Calculated properties

When the (010) surface of SrCuBiSe3 (P21/m) (4.1 Å film) is calculated with optB88-vdW (remark: doubtful: it includes the strain energy of another functional's geometry), the surface energy is 0.54 J/m2.
When the (10-10) surface of hexagonal Y<sub>3</sub>PtGa<sub>3</sub>Sn<sub>2</sub> (P-62m) (12.5 Å film) is calculated with HSE06 (remark: doubtful: it includes the strain energy of another functional's geometry), the surface energy is 0.72 J/m2.
We ran r2SCAN on the (0001) surface of Mg3Bi2 (R-3c) (14.3 Å film) and found that its surface energy is 0.42 J/m2.
When the (11-20) surface of hexagonal SrCuGe (P-6m2) (12.5 Å film) is calculated with HSE06 (remark: doubtful: it includes the strain energy of another functional's geometry), the surface energy is 0.91 J/m2.